Simulation summary

Mo2Se3Te in P3m1, Fe substituting for Mo (next to 3 Se and 3 Te), 1 in 8
functional: LDA
net μ_spin per cell: 2 Bohr magnetons
maximum atom-resolved spin moment: 2.136 Bohr magnetons

LiBC4N4 in P-43m, Ge substituting for B, 1 in 4
functional: AM05
net μ_spin per cell: 1 Bohr magnetons
maximum atom-resolved spin moment: 0.032 Bohr magnetons

CrHg5O6 in #15, Ag_Hg (site 1 of 3), substituted fraction x = 1/10
functional: PBEsol+SOC
net μ_spin per cell: 0.994 Bohr magnetons
maximum atom-resolved spin moment: 0.375 Bohr magnetons
largest absolute orbital contribution to an atom's magnetic moment: 0.042 Bohr magnetons

α-NiMoO4, H_O (site 5 of 5), substituted fraction x = 1/16
functional: r2SCAN
net μ_spin per cell: 7 Bohr magnetons
maximum atom-resolved spin moment: 1.652 Bohr magnetons

NaFeAlH6 in #149, neutral F_i, 72-atom supercell
functional: PBEsol
net μ_spin per cell: 1 Bohr magnetons

ferroelectric LiNbO3 in #161, Ga_Nb, substituted fraction x = 1/8
functional: PBEsol
net μ_spin per cell: 2 Bohr magnetons
maximum atom-resolved spin moment: 0.449 Bohr magnetons

Hf3VS8 in #10, neutral Va_Hf (site 3 of 3), 24-atom supercell
functional: HSE06+D3(BJ)
net μ_spin per cell: 2 Bohr magnetons
maximum atom-resolved spin moment: 0.962 Bohr magnetons

Ca2FeSbO6 in #14, Co_Fe, substituted fraction x = 1/4
functional: PBEsol
remark: not the ground state; doubtful: the moment doesn't fit the electron count, so bands are partly filled on this k-mesh
net μ_spin per cell: 18.55 Bohr magnetons
maximum atom-resolved spin moment: 3.844 Bohr magnetons

CaCu2O3 in #59, Cr_Ca, substituted fraction x = 1/8
functional: HSE06
remark: doubtful
net μ_spin per cell: 2.174 Bohr magnetons

HgMnO3 in #148, neutral Hg_Mn, 40-atom supercell
functional: LDA+U
net μ_spin per cell: 1.025 Bohr magnetons
maximum atom-resolved spin moment: 2.817 Bohr magnetons

GaAl3N4 in I-42m, C substituting for N, 1 in 20
functional: r2SCAN+D4
net μ_spin per cell: 1 Bohr magnetons
maximum atom-resolved spin moment: 0.436 Bohr magnetons

BaAlBO3F2 in P63/m, neutral Al vacancy, 48-atom cell
functional: PBEsol
net μ_spin per cell: 3 Bohr magnetons
maximum atom-resolved spin moment: 0.473 Bohr magnetons

C in P6/mmm, neutral H interstitial, 72-atom cell
functional: TM
net μ_spin per cell: 1 Bohr magnetons
maximum atom-resolved spin moment: 0.368 Bohr magnetons

Rb2K2HgP2 in #166, Al_Hg, substituted fraction x = 1/4
functional: Hartree-Fock
remark: doubtful
net μ_spin per cell: 1 Bohr magnetons

Ta3Nb2Fe in Cmmm, neutral Ta-on-Nb antisite, 24-atom cell
functional: HSE03
remark: doubtful
net μ_spin per cell: 4.97 Bohr magnetons

Y2Cu7Al in #115, Fe_Cu (site 2 of 5), substituted fraction x = 1/28
functional: r2SCAN+rVV10
remark: doubtful
net μ_spin per cell: 2.26 Bohr magnetons

beta-Mn3Al9Si, Pb_Al (13-fold site), substituted fraction x = 1/18
functional: PBEsol+SOC
remark: doubtful: the moment doesn't fit the electron count, so bands are partly filled on this k-mesh
net μ_spin per cell: 6.854 Bohr magnetons
maximum atom-resolved spin moment: 1.376 Bohr magnetons
largest absolute orbital contribution to an atom's magnetic moment: 0.029 Bohr magnetons

Hf2ZrTi2S10 in #156, Cl_S (site 8 of 10), substituted fraction x = 1/30
functional: LDA
remark: doubtful
net μ_spin per cell: 0.313 Bohr magnetons
maximum atom-resolved spin moment: 0.063 Bohr magnetons

NaLiSeO4 in #82, N_O, x_N = 6.25%
functional: PBEsol
net μ_spin per cell: 1 Bohr magnetons
maximum atom-resolved spin moment: 0.535 Bohr magnetons

WMo3S4Te4 in #25, neutral Mo_Te (next to 3 Mo), 24-atom supercell
functional: rVV10
net μ_spin per cell: 2 Bohr magnetons
maximum atom-resolved spin moment: 1.335 Bohr magnetons

chalcopyrite CuBS2, Ti_Cu, x_Ti = 10%
functional: SCAN+rVV10
net μ_spin per cell: 2.926 Bohr magnetons
maximum atom-resolved spin moment: 1.632 Bohr magnetons

GaAl7P8 in P3m1, neutral Al-on-P antisite (site 3 of 8), 48-atom cell
functional: WC
remark: doubtful
net μ_spin per cell: 0.137 Bohr magnetons
maximum atom-resolved spin moment: 0.014 Bohr magnetons

zinc-blende GaN in F-43m, Cr substituting for Ga, 1 in 27
functional: EV93
net μ_spin per cell: 2.931 Bohr magnetons
maximum atom-resolved spin moment: 2.652 Bohr magnetons

Al4TiGeO10 in #38, neutral Vac_Al (site 2 of 2), 48-atom supercell
functional: PBEsol
net μ_spin per cell: 3 Bohr magnetons
maximum atom-resolved spin moment: 0.547 Bohr magnetons